Computed values

- KSnAs(10$\bar{1}$0) on a cubic GeTe(100) substrate: r2SCAN+rVV10 W$_{sep}$ 0.481 J m⁻², shortest interatomic distance across the interface 2.97 Å, interfacial dipole -0.718 eV
- CoSi$_{2}$(110) on a FePt(100) substrate: r2SCAN+rVV10 W$_{sep}$ 4.32 J m⁻², shortest interatomic distance across the interface 2.40 Å, ΔΦ (CoSi$_{2}$ relative to FePt) 0.228 eV
- Cmcm CaAg(001) on Pm-3m HfIr3(110): r2SCAN+rVV10 W$_{sep}$ 3.38 J m⁻², shortest interatomic distance across the interface 2.66 Å, ΔΦ (CaAg relative to HfIr$_{3}$) -1.50 eV
- NiO(100) on a BaZrO$_{3}$(100) substrate: r2SCAN+rVV10 W$_{sep}$ 2.44 J m⁻², shortest interatomic distance across the interface 2.14 Å, interfacial dipole 0.787 eV
- WB$_{2}$(0001) on a CdTe(110) substrate: r2SCAN+rVV10 (remark: this method failed a lab check: work of separation) W$_{sep}$ 2.00 J m⁻²
- KPrO$_{2}$(10$\bar{1}$4) on a WO$_{3}$(001) substrate: r2SCAN+rVV10 W$_{sep}$ 0.477 J m⁻², shortest interatomic distance across the interface 2.71 Å, interfacial dipole -2.43 eV
- Ti$_{2}$GaC(0001) on a hexagonal CdS(10$\bar{1}$0) substrate: r2SCAN+rVV10 (remark: this method failed a lab check: work of separation) W$_{sep}$ 2.66 J m⁻²
- CrB$_{4}$(100) on a MoB(001) substrate: r2SCAN+rVV10 W$_{sep}$ 4.53 J m⁻², shortest interatomic distance across the interface 1.87 Å, ΔΦ (CrB$_{4}$ relative to MoB) -0.793 eV